{"compound": "zircon-type ZrSiO₄", "system": "F-H pair (F_O–Hᵢ), charge +1, spin 1/2, about C1 symmetry, nucleus: H with 1 O at 0.99 Å, part of the defect, 2.83 Å from the atom with the most spin", "method": "HSE06", "remark": "this charge is never the stable one", "eigenvalue of A(¹H) closest to zero [MHz]": 2.59, "¹H principal hyperfine coupling constant (intermediate in magnitude) [MHz]": 2.80, "¹H principal hyperfine coupling constant (largest in magnitude) [MHz]": 11.5}
{"compound": "hexagonal La₂O₃", "space_group": "No. 164", "system": "vacancy-H pair (v_O–Hᵢ), charge -3, spin 1, on the O site with 4 La at a mean 2.39 Å, about C3v symmetry, nucleus: H with 4 La at 2.28 to 2.38 Å, part of the defect, 2.28 Å from the atom with the most spin", "method": "HSE06", "remark": "not fully relaxed", "eigenvalue of A(¹H) closest to zero [MHz]": -2.23, "¹H principal hyperfine coupling constant (intermediate in magnitude) [MHz]": -2.23, "¹H principal hyperfine coupling constant (largest in magnitude) [MHz]": -3.74}
{"compound": "m-HfO₂", "system": "S-H pair (S_O–Hᵢ), charge 0, spin 1/2, on the O site with 3 Hf at a mean 2.08 Å, about C1 symmetry, nucleus: H with 1 S at 1.84 Å and 2 Hf at 1.98 to 2.36 Å, part of the defect and with the most spin", "method": "HSE06", "remark": "this charge is never the stable one", "eigenvalue of A(¹H) closest to zero [MHz]": 622, "¹H principal hyperfine coupling constant (intermediate in magnitude) [MHz]": 627, "¹H principal hyperfine coupling constant (largest in magnitude) [MHz]": 649}